InAlPAs in P3m1, trigonal by PBEsol+D3(BJ) → formation energy -0.25 eV/atom
AgCu5P in P4/mmm, tetragonal by DFT (LDA) (remark: doubtful: it includes the strain energy of another functional's geometry) → formation energy 0.08 eV/atom
CoNiAgAl3 in I4/mmm, tetragonal by DFT-r2SCAN → formation energy -0.39 eV/atom
CuSiSbS in R3m by MACE-MPA-0+D3(BJ) (machine-learned potential) → formation energy -0.17 eV/atom
TaIrCo6 in P4/mmm, tetragonal by DFT-PBEsol → formation energy -0.07 eV/atom
HfVO4 in I-4m2, tetragonal by RPA@r²SCAN → formation energy -2.99 eV/atom
Mg3Mn3Se2Te4 in P3m1 by DFT-r2SCAN (remark: doubtful: it includes the strain energy of another functional's geometry) → formation energy -0.92 eV/atom
CoFe7 in Fm-3m by DFT-r2SCAN (remark: doubtful) → formation energy 0.08 eV/atom
TiRu7 in Fm-3m, cubic by RPA@PBEsol (remark: doubtful: it includes the strain energy of another functional's geometry) → formation energy -0.07 eV/atom
Zr3Hf3GeSi2 in P-62m, hexagonal by DFT-PBEsol → formation energy -0.76 eV/atom
Pd12InSn2 in I4/m, tetragonal by DFT-PBEsol → formation energy -0.42 eV/atom
NaBiCl6 in R-3m, rhombohedral by DFT-PBEsol → formation energy -0.77 eV/atom
Sr3WS6 in C2/m by rSCAN (remark: doubtful: it includes the strain energy of another functional's geometry) → formation energy -1.50 eV/atom
Fe4Pt3Ni in Pmmm by DFT-HSE06 → formation energy -0.49 eV/atom
B3AlSb3As in Pmm2 by DFT-r2SCAN → formation energy 0.21 eV/atom
BaCaScNbO6 in R3, rhombohedral by DFT-HSE06 → formation energy -3.26 eV/atom
MgCdBe2Te4 in P3m1, trigonal by PET-OMat-S (machine-learned potential) → formation energy -0.43 eV/atom
Rh4As4Te3Se in R3, rhombohedral by DFT-HSE06 → formation energy -0.74 eV/atom
C5H4P2O3Te2 in P-1, triclinic by HSE06+D3(BJ) → formation energy 0.03 eV/atom
CoMn in P4/mmm, tetragonal by DFT-HSE06 (remark: doubtful) → formation energy -0.09 eV/atom
Zr3RhFe2Al3 in P-62m, hexagonal by optPBE-vdW → formation energy -0.58 eV/atom
Na2ScTiS4 in P2/m by SevenNet-0 (machine-learned potential) → formation energy -1.55 eV/atom
NiGe2 in C2/m by DFT-r2SCAN → formation energy -0.03 eV/atom
Mg2HgS2Te in Cmc21, orthorhombic by DFT-HSE06 → formation energy -1.00 eV/atom
Ti6CSb in R-3, rhombohedral by DFT-r2SCAN → formation energy -0.49 eV/atom
CrPt5P in P4/mmm, tetragonal by DFT-PBEsol → formation energy -0.34 eV/atom
CsSbTe2 in R3m, rhombohedral by RPA@r²SCAN (remark: doubtful: it includes the strain energy of another functional's geometry) → formation energy -0.58 eV/atom
Ba3CaPb2O9 in P-3m1, trigonal by DFT-r2SCAN → formation energy -2.01 eV/atom
LiO in P63/mmc, hexagonal, started as wurtzite by DFT-r2SCAN → formation energy -0.98 eV/atom; vs experimental value: Li2O2 (hexagonal, P63/mmc): formation enthalpy = -632.62 kJ/mol (298 K)
Ta4Ti3W in P4/mmm by DFT-r2SCAN → formation energy 0.08 eV/atom
HgAlInS2Te2 in C2, monoclinic by DFT-PBEsol → formation energy -0.46 eV/atom
Pb3MgSnSe5 in R-3m, R-3m order with 33% unlike pairs by DFT-PBEsol → formation energy -0.64 eV/atom